{"compound": "trigonal Hf₄NbS₈Te₂", "space_group": "P3m1, no. 156", "method": "r2SCAN+rVV10", "enthalpy of formation [eV atom⁻¹]": -1.57}
{"compound": "chalcopyrite MgSiP₂", "method": "PBEsol", "enthalpy of formation [eV atom⁻¹]": -0.42}
{"compound": "MnAl4", "space_group": "I4/m", "method": "HSE06", "remark": "doubtful", "enthalpy of formation [eV atom⁻¹]": -0.04, "experimental value": "MnAl4 (phase not stated): formation enthalpy -20.6 kcal/mol (298 K)"}
{"compound": "cubic KAl₆", "space_group": "Pm3̄m, no. 221", "method": "r²SCAN", "enthalpy of formation [eV atom⁻¹]": 0.29}
{"compound": "orthorhombic C₁₃H₆F₄O₄Se", "space_group": "P2₁2₁2₁, no. 19", "method": "rVV10", "enthalpy of formation [eV atom⁻¹]": -0.50}
{"compound": "orthorhombic Hf₂TaCoSi₄", "space_group": "Pmm2, no. 25", "method": "MACE-MPA-0 (machine-learned potential)", "enthalpy of formation [eV atom⁻¹]": -0.35}
{"compound": "tetragonal Ti₄CoRh", "space_group": "P4/mmm, no. 123", "method": "revTPSS", "remark": "doubtful: it includes the strain energy of another functional's geometry", "enthalpy of formation [eV atom⁻¹]": -0.45}
{"compound": "rhombohedral Pb₂CdSnTe₄", "space_group": "R3m, no. 160", "method": "MS-B86bl", "remark": "doubtful: it includes the strain energy of another functional's geometry", "enthalpy of formation [eV atom⁻¹]": -0.32}
{"compound": "rhombohedral Mn₃Fe₂Co₂", "space_group": "R3m, no. 160", "method": "BEEF-vdW", "remark": "doubtful: it includes the strain energy of another functional's geometry", "enthalpy of formation [eV atom⁻¹]": 0.16}
{"compound": "SbTeSe3", "space_group": "P21/m", "method": "r²SCAN", "enthalpy of formation [eV atom⁻¹]": -0.05}
{"compound": "rhombohedral Hf₆NO", "space_group": "R3̄, no. 148", "method": "r²SCAN", "enthalpy of formation [eV atom⁻¹]": -1.25}
{"compound": "AsS2", "space_group": "P-3m1", "method": "PET-OMAD-S (machine-learned potential)", "remark": "doubtful: it includes the strain energy of another functional's geometry", "enthalpy of formation [eV atom⁻¹]": -0.02}
{"compound": "CdZn3S3Se", "space_group": "P3m1", "method": "WC", "enthalpy of formation [eV atom⁻¹]": -0.70}
{"compound": "orthorhombic MgTa₂O₆", "space_group": "Cmmm, no. 65", "method": "rMS-RPBEl", "remark": "doubtful: it includes the strain energy of another functional's geometry", "enthalpy of formation [eV atom⁻¹]": -2.63}
{"compound": "cubic Ta₂MoMn", "space_group": "Fm3̄m, no. 225", "method": "MACE-MPA-0 (machine-learned potential)", "enthalpy of formation [eV atom⁻¹]": -0.20}
{"compound": "hexagonal U₂N₃", "method": "r²SCAN", "enthalpy of formation [eV atom⁻¹]": -1.64, "experimental value": "U2N3 (Ia-3): formation enthalpy -169.4 kcal/mol (298 K, dissociation pressure)"}